Computed values

* Ni-site Sn in amorphous Ni60Nb40, averaged over sites: r2SCAN (remark: this method missed its lab check; a learned potential made the glass; only 1 site gave a value; sites were chosen for an easy hop of the host's atom) Q − Q_self for the vacancy hop, with Ni as the self-diffusing atom (barrier difference less binding) -0.39 eV
* low-density amorphous InGaZnO4 (4.75 g/cm³), O atom (bonded to 1 In and 3 Zn; 3.51 Å from the defect) at an O vacancy holding one H (charge -1; as H on metal; the missing O was bonded to 3 In; nearest metals In at 1.7 Å, In at 1.7 Å, In at 2.2 Å, Zn at 3.1 Å and Zn at 3.3 Å): LAK on r2SCAN geometries (remark: such values missed their lab check; a learned potential made the glass; it may ionize in a larger cell; metals trap two of the electrons, and in HSE06 such forms are almost never as stable as charge +1) NQCC C_Q for ¹⁷O -1.71 MHz
* bare MgO (100) substrate, reacted hexafluoroacetylacetone (enol) (split into C5HF6O2 (on Mg) and H (on O)), surface coverage 0.71 nm⁻²: r2SCAN on r2SCAN+rVV10 geometries (remark: other products may be lower) vacuum-level shift upon adsorption (vs. the adsorbate-free surface) 0.51 eV
* wurtzite AlN in P63mc, Sc on Al's site next to Ti on Al's site, charge -1, spin 1, about Cs symmetry, nucleus: Ti with 4 N at 2.03 to 2.22 Å, part of the defect and with the most spin: HSE06 (remark: transition-metal guests' couplings missed their lab check; much of the isotropic part may be the PAW potential's error; the orbital term is left out, and may be large) isotropic HFCC of titanium-47 24.0 MHz